[DFT (r2SCAN)] K2LaReN4 (100) [#82], 9.1 Å film: surface energy γ = 0.54 J/m²
[DFT (PBEsol)] MgHf2Zr (110) [#99], 8.8 Å film: surface energy γ = 1.67 J/m²
[DFT (PBEsol)] Pd3In2As (100) [#36], 11.6 Å film (remark: doubtful: the cells may differ in a second way, such as a distortion that only some of them made, so their differences needn't come from the stated change): surface energy γ = 1.15 J/m²
[DFT (PBEsol)] Al2NP (11-20) [#160], 6.9 Å film: surface energy γ = 0.58 J/m²
[DFT (PBEsol)] Fe2CoNi3 [Cmmm], (100) surface, 5.2 Å film: surface energy γ = 2.81 J/m²
[DFT (PBEsol)] Ti8Nb (110) [#139], 12.3 Å film: surface energy γ = 1.84 J/m²
[r2SCAN+rVV10] Ni2Si [P4/nmm], (100) surface, 5.1 Å film: surface energy γ = 2.33 J/m²
[DFT (r2SCAN)] YPdGe2 (001) [#63], 6.4 Å film: surface energy γ = 1.05 J/m²
[vdW-DF-cx] Ti4Ru (11-20) [#166], 4.4 Å film (remark: doubtful: it includes the strain energy of another functional's geometry): surface energy γ = 2.28 J/m²
[DFT (r2SCAN)] Mg3La3AuIn2 [P-62m], (10-10) surface, 19.9 Å film: surface energy γ = 1.06 J/m²
[hybrid DFT (HSE06)] Ca4BiTe2Br (100) [#139], 6.3 Å film: surface energy γ = 0.30 J/m²
[r2SCAN+SOC] Nb5S4 (101) [#87], 6.2 Å film (remark: doubtful: it includes the strain energy of another functional's geometry): surface energy γ = 1.46 J/m²